Crystal & System & Theory & Remark & Result \\
\hline
hydroxylated ($\bar{1}$11) face of monoclinic-phase ZrO$_{2}$ bearing 4.5 bridging OH groups per square nanometer & surface O atom (bonded to 2 H and Zr; donating an H bond to S; 1.0 Å above the adsorbate-free surface's top heavy atom) beside reacted EtSH (split into C2H5S (on Zr) and H (on O)), surface concentration Γ = 0.75 nm⁻² & HSE06 ΔSCF on r2SCAN+rVV10 geometries & its lab check passed, but had no case like this; other products may be lower & binding energy E$_{b}$ of the oxygen 1s level with respect to the vacuum level of the surface without adsorbates (calibrated to one measured line) 538.02 eV; O 1s CLS relative to the substrate component 3.39 eV \\
hydroxylated (001) face of monoclinic-phase HfO$_{2}$ bearing 7.6 bridging OH groups per square nanometer & surface O atom (bonded to H and 2 Hf, and to Hf of the adsorbate; 0.1 Å above the adsorbate-free surface's top heavy atom) beside the adsorbed product of the step O-H* + HfCl4 → O-HfCl3* + HCl, surface concentration Γ = 0.95 nm⁻² & r2SCAN ΔSCF on r2SCAN+rVV10 geometries & its lab check passed, but had no case like this; the product may have lower forms & binding energy E$_{b}$ of the oxygen 1s level with respect to the vacuum level of the surface without adsorbates (calibrated to one measured line) 537.49 eV; O 1s CLS relative to the substrate component 2.19 eV; initial-state term of ΔE$_{B}$(O 1s) relative to the substrate line 1.20 eV; final-state component of the O 1s CLS (referenced to the substrate line) 0.99 eV \\
silanol-terminated SiO$_{2}$ (α-cristobalite, (101) face) with 4.9 single ≡Si–OH sites per nm² & surface O atom (bonded to Si, and to Zr of the adsorbate; 0.3 Å below the adsorbate-free surface's top heavy atom) beside the adsorbed product of the step O-Zr(NMe2)3* + NH3 → O-Zr(NH2)(NMe2)2* + HNMe2 (earlier: Zr(NMe2)4 binds at O-H and loses NMe2 as HNMe2), surface concentration Γ = 0.61 nm⁻² & PBEsol ΔSCF on r2SCAN+rVV10 geometries & its lab check passed, but had no case like this; the product may have lower forms & binding energy E$_{b}$ of the oxygen 1s level with respect to the vacuum level of the surface without adsorbates (calibrated to one measured line) 536.32 eV; O 1s CLS relative to the substrate component -1.63 eV \\
pristine NiSi(010) in the Pnma setting with b as the smallest lattice parameter & O atom (in C2H3O; bonded to C, and to Si of the surface) of reacted acetic acid (split into C2H3O (on Ni and Si) and OH (on Si)), surface concentration Γ = 0.89 nm⁻² & RPBE ΔSCF on r2SCAN+rVV10 geometries & its lab check passed, but had no case like this; the thin slab distorts; the surface is metastable, as it has a lower form; other products may be lower & O 1s binding energy (referenced to the Fermi level, calibrated to one measured line) 531.28 eV \\
Si$_{3}$N$_{4}$ (amorphous, 4.3 NH$_{2}$ + 4.3 NH per nm²) & O atom (in C9H10O2Ru; bonded to C) of reacted RuCpEt(CO)2 (inserted into a surface Si-N bond), surface concentration Γ = 0.86 nm⁻² & HSE06 ΔSCF on r2SCAN+rVV10 geometries & its lab check passed, but had no case like this; one small patch, and a learned potential made the glass; the surface is metastable, as it has a lower form; other products may be lower & binding energy E$_{b}$ of the oxygen 1s level with respect to the vacuum level of the surface without adsorbates (calibrated to one measured line) 536.31 eV \\
pristine CoSi$_{2}$(111) terminated by a complete Si–Co–Si triple layer & O atom (bonded to C, and to Si of the surface; one of 2 alike) of intact adsorbed CO2, surface concentration Γ = 0.91 nm⁻² & r2SCAN ΔSCF on r2SCAN+rVV10 geometries & its lab check passed, but had no case like this & O 1s binding energy (referenced to the Fermi level, calibrated to one measured line) 531.61 eV \\
Ru(0001)-(2×2) with 0.25 ML of O in hcp sites & O atom (in Cl3MoO; bonded to Mo) of reacted MoOCl4 (split into Cl3MoO (on O and Ru) and Cl (on Ru)), surface concentration Γ = 0.99 nm⁻² & r2SCAN ΔSCF on r2SCAN+rVV10 geometries & its lab check passed, but had no case like this; other products may be lower & O 1s binding energy (referenced to the Fermi level, calibrated to one measured line) 530.11 eV \\
hydroxylated (0001) surface of wurtzite ZnO with 5.6 bridging OH groups per nm² & surface O atom (bonded to Zn, and to Si of the adsorbate; accepting an H bond from O; 0.7 Å above the adsorbate-free surface's top heavy atom) beside reacted SiMe3Cl (split into C3H9Si (on O) and Cl (on Zn)), surface concentration Γ = 0.92 nm⁻² & r2SCAN ΔSCF on r2SCAN+rVV10 geometries & its lab check passed, but had no case like this; the slab has an unscreened polarization field; the slab's own field lowers the top's lines by roughly 0.2 eV against the substrate's; other products may be lower & binding energy E$_{b}$ of the oxygen 1s level with respect to the vacuum level of the surface without adsorbates (calibrated to one measured line) 533.33 eV; O 1s CLS relative to the substrate component 0.06 eV; initial-state term of ΔE$_{B}$(O 1s) relative to the substrate line -0.83 eV \\
amorphous Al2O3 with 7.2 OH per nm² & O atom (bonded to C, and to Al of the surface) of intact adsorbed MeCHO, coverage 0.90 per nm² & HSE06 ΔSCF on r2SCAN+rVV10 geometries & one small patch, and a learned potential made the glass; the surface is metastable, as it has a lower form; at best metastable, as a reacted form is lower; less sure, as electrons probably drifted into a level that the hole pulls down & binding energy E$_{b}$ of the oxygen 1s level with respect to the vacuum level of the surface without adsorbates (calibrated to one measured line) 538.95 eV; O 1s CLS relative to the substrate component 2.96 eV \\
amorphous InGaZnO$_{4}$ bearing 6.9 OH groups per square nanometer & O atom (in CH4GaO; bonded to H and Ga, and to Ga of the surface) of the adsorbed product of the step O-GaMe2* + H2O → O-GaMe(OH)* + CH4 (earlier: GaMe3 binds at O-H and loses Me as CH4), surface concentration Γ = 0.86 nm⁻² & HSE06 ΔSCF on r2SCAN+rVV10 geometries & its lab check passed, but had no case like this; one small patch, and a learned potential made the glass; the surface is metastable, as it has a lower form; the product may have lower forms & binding energy E$_{b}$ of the oxygen 1s level with respect to the vacuum level of the surface without adsorbates (calibrated to one measured line) 537.69 eV; O 1s CLS relative to the substrate component 3.16 eV \\
pristine AlN (10$\bar{1}$0) facet & O atom (bonded to C) of intact adsorbed CO, surface concentration Γ = 1.08 nm⁻² & PBEsol ΔSCF on r2SCAN+rVV10 geometries & its lab check passed, but had no case like this; less sure, as electrons probably drifted into a level that the hole pulls down & binding energy E$_{b}$ of the oxygen 1s level with respect to the vacuum level of the surface without adsorbates (calibrated to one measured line) 539.21 eV \\
TiN(001)/a-Al$_{2}$O$_{3}$/TiN(001) stack with 5.2 extra O atoms per nm² & O atom (bonded to 4 Al at 1.79 to 2.16 Å; 3.9 Å into the amorphous Al2O3 from the electrode's outer plane) in a stack & PBEsol ΔSCF on r2SCAN geometries & atoms' shifts narrowly missed their lab check; one small model of the interface; the stack has a lower, rebuilt form; the oxide's binding energies are probably too high & O 1s binding energy relative to the Fermi level, calibrated to one measured line 531.80 eV \\
OH-terminated 4H-SiC(0001) (one OH per surface Si atom) & surface O atom (bonded to H and Si, and to Hf of the adsorbate; donating an H bond to O; level with the adsorbate-free surface's top heavy atom; one of 3 alike) beside intact adsorbed Hf(OMe)4, surface concentration Γ = 1.02 nm⁻² & HSE06 ΔSCF on r2SCAN+rVV10 geometries & its lab check passed, but had no case like this; an idealized termination & binding energy E$_{b}$ of the oxygen 1s level with respect to the vacuum level of the surface without adsorbates (calibrated to one measured line) 537.29 eV \\
pristine RuAl (110) facet & O atom (bonded to N) of intact adsorbed NO, surface concentration Γ = 1.00 nm⁻² & PBEsol ΔSCF on r2SCAN+rVV10 geometries & its lab check passed, but had no case like this; at best metastable, as a reacted form is lower & O 1s binding energy (referenced to the Fermi level, calibrated to one measured line) 532.35 eV \\
clean Si(100)-p(2×2) with buckled dimers & O atom (bonded to C, and to Si of the surface) of intact adsorbed acetone, surface concentration Γ = 0.85 nm⁻² & PBEsol ΔSCF on r2SCAN+rVV10 geometries & - & binding energy E$_{b}$ of the oxygen 1s level with respect to the vacuum level of the surface without adsorbates (calibrated to one measured line) 536.02 eV \\
pristine NiAl (110) facet & O atom (bonded to C, and to Al of the surface) of intact adsorbed EtCOOH, surface concentration Γ = 1.08 nm⁻² & PBEsol ΔSCF on r2SCAN+rVV10 geometries & its lab check passed, but had no case like this & O 1s binding energy (referenced to the Fermi level, calibrated to one measured line) 532.76 eV \\
gaseous acetic acid (AcOH) & O atom (bonded to H and C), free gas-phase molecule & PBEsol ΔSCF on r2SCAN+rVV10 geometries & - & O 1s binding energy (referenced to the vacuum level, calibrated to one measured line) 540.14 eV; ΔBE(O 1s) vs. gas-phase H$_{2}$O (reference O bonded to 2 H) 0.24 eV \\
(111) face of TiN with a full O adlayer, one-third H-capped, occupying the positions of the missing next N layer & surface O atom (bonded to 3 Ti; accepting an H bond from N; 0.1 Å below the adsorbate-free surface's top heavy atom) beside reacted SiMe2(NMe2)2 (turned into C6H19N2Si (with H from the slab, with no bond to the surface)), surface concentration Γ = 1.08 nm⁻² & r2SCAN ΔSCF on r2SCAN+rVV10 geometries & its lab check passed, but had no case like this; an idealized termination; other products may be lower; the hole is probably overscreened in this small cell & O 1s binding energy (referenced to the Fermi level, calibrated to one measured line) 530.45 eV \\
SiO$_{2}$ on InGaZnO$_{4}$ (both amorphous, model 2) & mean line of the regular O atoms inside the amorphous InGaZnO4 in a stack & HSE06 ΔSCF & one small model of the interface & E$_{B}$(O 1s) with respect to the VBM of a-InGaZnO$_{4}$, calibrated with a single experimental peak 527.93 eV \\
hydroxylated cubic bixbyite In$_{2}$O$_{3}$(111) (3.4 bridging OH/nm²) & surface O atom (bonded to H and In, and to Hf of the adsorbate; 0.8 Å above the adsorbate-free surface's top heavy atom) beside the adsorbed product of the step O-H* + Hf(NMe2)4 → O-Hf(NMe2)3* + HNMe2, surface concentration Γ = 0.56 nm⁻² & HSE06 ΔSCF on r2SCAN+rVV10 geometries & its lab check passed, but had no case like this; the product may have lower forms & binding energy E$_{b}$ of the oxygen 1s level with respect to the vacuum level of the surface without adsorbates (calibrated to one measured line) 535.66 eV; O 1s CLS relative to the substrate component 1.84 eV \\
sandwich of non-crystalline Al$_{2}$O$_{3}$ between tungsten (110) slabs enriched in oxygen by 6.2 atoms per nm² & added O atom (bonded to 6 W at 1.95 to 2.63 Å; 3.3 Å into the electrode from the electrode's outer plane) at interstitial O (3.3 Å into the electrode from the electrode's outer plane) in a stack & PBEsol ΔSCF on r2SCAN geometries & atoms' shifts narrowly missed their lab check; one small model of the interface; the stack has a lower, rebuilt form & O 1s binding energy relative to the Fermi level, calibrated to one measured line 532.40 eV \\
Ir(111) with a quarter monolayer of O adsorbed at fcc hollows in a (2×2) pattern & O atom (bonded to C and Si, and to Ir of the surface) of intact adsorbed SiMe3(OMe), surface concentration Γ = 0.98 nm⁻² & PBEsol ΔSCF on r2SCAN+rVV10 geometries & its lab check passed, but had no case like this; a bond of the surface opens & O 1s binding energy (referenced to the Fermi level, calibrated to one measured line) 531.78 eV \\
clean cubic TaN(100) in a distorted geometry & O atom (bonded to H and O; donating an H bond to N) of intact adsorbed H2O2, surface concentration Γ = 0.65 nm⁻² & RPBE ΔSCF on r2SCAN+rVV10 geometries & its lab check passed, but had no case like this; the thin slab distorts; the surface is metastable, as it has a lower form; the slab is probably too thin, so it may be 0.4 eV off; at best metastable, as a reacted form is lower & O 1s binding energy (referenced to the Fermi level, calibrated to one measured line) 531.82 eV \\
Si$_{0.5}$Ge$_{0.5}$(100) with OH and H coadsorbed at the Si and Ge sites, respectively, of every dimer, on alternate sides of the row & O atom (in Cl2HMoO2; bonded to Mo, and to Si and Ge of the surface) of reacted MoO2Cl2 (split into Cl2MoO (on Ge and H) and O (on Ge and Si)), surface concentration Γ = 0.82 nm⁻² & r2SCAN ΔSCF on r2SCAN+rVV10 geometries & its lab check passed, but had no case like this; one random arrangement of the alloy; other products may be lower & binding energy E$_{b}$ of the oxygen 1s level with respect to the vacuum level of the surface without adsorbates (calibrated to one measured line) 535.71 eV \\
monoclinic HfO$_{2}$(001) sandwiched between TaN(001) electrodes & O atom (bonded to 4 Hf at 2.16 to 2.30 Å; 4.6 Å into the monoclinic HfO2(001) from the electrode's outer plane) in a stack & LAK ΔSCF on r2SCAN geometries & atoms' shifts narrowly missed their lab check; one small model of the interface; the stack has a lower, rebuilt form; the oxide's binding energies are probably too high & O 1s binding energy relative to the Fermi level, calibrated to one measured line 531.62 eV \\
monoclinic HfO2(010) between Mo(110) electrodes & O atom (bonded to 4 Hf at 2.08 to 2.17 Å; 4.1 Å into the monoclinic HfO2(010) from the electrode's outer plane) in a stack & PBEsol ΔSCF on r2SCAN geometries & atoms' shifts narrowly missed their lab check; one small model of the interface; the oxide's binding energies are probably too high & O 1s binding energy relative to the Fermi level, calibrated to one measured line 531.60 eV \\
(010) β-Ga$_{2}$O$_{3}$ hydroxylated to 5.8 bridging and 5.8 terminal OH/nm² & surface O atom (bonded to H and Ga, and to Ga of the adsorbate; donating an H bond to O; 0.4 Å below the adsorbate-free surface's top heavy atom; one of 2 alike) beside the adsorbed product of the step (O)2GaEt* + H2O → (O)2Ga(OH)* + C2H6 (earlier: GaEt3 binds at O-H and loses Et as C2H6, then the grafted group loses Et as C2H6 to another O-H), surface concentration Γ = 0.73 nm⁻² & r2SCAN ΔSCF on r2SCAN+rVV10 geometries & its lab check passed, but had no case like this; the product may have lower forms & binding energy E$_{b}$ of the oxygen 1s level with respect to the vacuum level of the surface without adsorbates (calibrated to one measured line) 536.88 eV; O 1s CLS relative to the substrate component 1.14 eV; initial-state term of ΔE$_{B}$(O 1s) relative to the substrate line 0.26 eV; final-state component of the O 1s CLS (referenced to the substrate line) 0.88 eV \\
half-monolayer (2×1) phase of O in triply coordinated sites on Mo(110) & O atom (bonded to Mo, and to 3 Mo of the surface) of intact adsorbed MoO2Cl2, surface concentration Γ = 0.89 nm⁻² & PBEsol ΔSCF on r2SCAN+rVV10 geometries & its lab check passed, but had no case like this; partly dissociated, with a bond stretched by over 18% & O 1s binding energy (referenced to the Fermi level, calibrated to one measured line) 531.02 eV \\
GaAs(110) with 1 ML of OH on Ga and 1 ML of H on As (1 ML = one per top-layer atom of that element) & surface O atom (bonded to Ga, and to Hf of the adsorbate; level with the adsorbate-free surface's top heavy atom) beside the adsorbed product of the step O-H* + HfCl4 → O-HfCl3* + HCl, surface concentration Γ = 0.74 nm⁻² & PBEsol ΔSCF on r2SCAN+rVV10 geometries & its lab check passed, but had no case like this; the surface is metastable, as it has a lower form; the product may have lower forms & binding energy E$_{b}$ of the oxygen 1s level with respect to the vacuum level of the surface without adsorbates (calibrated to one measured line) 534.90 eV \\
bare RuO2(110) & surface O atom (bonded to 2 Ru; level with the surface's top heavy atom; one of 6 alike) & PBEsol ΔSCF on r2SCAN+rVV10 geometries & - & O 1s binding energy (referenced to the Fermi level, calibrated to one measured line) 528.88 eV; O 1s CLS relative to the substrate component -0.96 eV \\